We ran DFT (PBEsol) on the (0 0 1) face of rock-salt indium nitride (Fm$\bar{3}$m) (14.0 Å film) and found that its workfunction is 4.33 eV.
We ran DFT (PBEsol) on a thin (001)-oriented layer of Co$_2$Ni$_2$Cu (about 12 Å thick (on the ordered crystal's own axes)) and found that its workfunction is 4.58 eV.